Simulation summary

GaFe (Pm-3m) by DFT-PBEsol => magnetization M 0.32 Bohr magnetons per atom
CuAgF2 (Pmma) by SevenNet-0 (machine-learned potential) (remark: doubtful: it relaxed to a cell whose proportions differ from the given one's by over 8%) => volume per atom 12.8 Å³ per atom
MnFeCo3Ni3 (P4mm) by WC => N(E) within ~0.2 eV of E_F 1.235 states/eV per atom, spin polarisation in the vicinity of the Fermi level 2.40 %, maximum local spin moment 2.623 μ_B
IrCo5Ni4 (P3m1), at 5 GPa by DFT-PBEsol => cell length a 2.504 Å, unit-cell parameter c 19.80 Å, crystal density 11.15 g/cc, mean nearest-neighbour distance 2.421 Å, shortest bond length from Co to its first coordination sphere 2.398 Å, maximum distance from Co to its first-shell neighbors 2.551 Å
AuInF5 (P4/n) by HSE06+D3(BJ) => volume per atom 15.9 Å³ per atom
CdPbTeO6 (P312) by DFT-r2SCAN => computed E_gap 0.00 eV
LiBiS (P2_1/m) by r²SCAN+rVV10 => ΔH_f -0.84 eV/atom
Ga4BSbAs4 (Imm2) by PET-OMAD-S (machine-learned potential) => Debye temperature derived from elastic moduli 325.3 K
Hf2OCl5 (I4/mmm), +1% biaxial strain in the (001) plane by DFT-r2SCAN => strain component in the direction normal to (001) -0.259 %
MgAgPt3Si (R3m) by DFT-HSE06 => volume per atom 16.0 Å³ per atom
BaAl2SnO6 (P4/mmm), at 8 GPa by BEEF-vdW => N(E) within ~0.2 eV of E_F 0.219 states/eV per atom
Ta6Al7 (R-3m), -3% uniaxial strain along [11-20] by DFT-r2SCAN => unit-cell parameter c 27.83 Å, crystal density 10.30 g/cc, mean nearest-neighbour distance 2.615 Å, shortest bond length from Al to its first coordination sphere 2.457 Å, maximum distance from Al to its first-shell neighbors 3.061 Å, average lateral strain 0.728 %
BBr3 (P6_3/m), at 8 GPa by HSE06+BSE => binding energy of the first direct exciton 0.827 eV, index of refraction n at a wavelength of 589 nm accounting for electron-hole attraction 2.240
Mn2SnGe (I4mm) by r²SCAN-L => N(E) within ~0.2 eV of E_F 0.662 states/eV per atom, ⟨v_F⟩ 1.238 10⁵ m/s
FeCo2Ni9 (P4/mmm), at 4 GPa by DFT-PBEsol => cell length a 3.449 Å, unit-cell parameter c 10.36 Å, crystal density 9.462 g/cc, mean nearest-neighbour distance 2.434 Å, shortest bond length from Co to its first coordination sphere 2.430 Å, maximum distance from Co to its first-shell neighbors 2.442 Å
MoSn3S6Se2 (C2/m) by DFT-r2SCAN => volume per atom 24.1 Å³ per atom